Calculated properties

Formula	Space group	System	Method	Remark	Mean electron effective mass [electron masses]
Lu4Sn3PbO14	R-3m	-	PBEsol	-	0.33
ordered Mg₀.₁₂₅Zn₀.₈₇₅O	#8	-	PBEsol	-	0.17
Y₂MnZrS₆	#146	-	PBEsol	-	1.17
Zr₃PtS₈	#164	-	vdW-DF-cx	-	0.60
baddeleyite (zirconium oxide)	-	+4.5% [100]/[010] shear strain	HLE17	-	2.28
ordered Ga₀.₂₅Al₀.₇₅As	#215	-	PBEsol	-	0.14
Ga₇N₂P₂As₃	#8	-	r2SCAN+rVV10	-	0.09
ordered CdS₀.₂₅Se₀.₇₅	#25	lattice parameters set to Hg₄SSe₃ values	PBEsol	-	0.06
orthorhombic barium silicide	-	ε_biax = +1.2% in the (100) plane	PBEsol	-	0.34
C6H4S4	P-1	-	MGGAC	doubtful	2.64
LaCrO3	R-3c	-1.5% biaxial strain in the (10-10) plane	PBEsol	doubtful	0.83
CuBi3O6	P2/m	-	optB88-vdW+U	doubtful	2.04
C₆H₈O₄	#1	pressure: 4 GPa	rMGGAC	doubtful	2.38
SrZnC2O6	R-3	-	PBEsol	-	0.96
NaMgScI₆	#149	-	PBEsol	doubtful	1.46
Zn3P2O8	Cmce	-	r2SCAN	-	0.42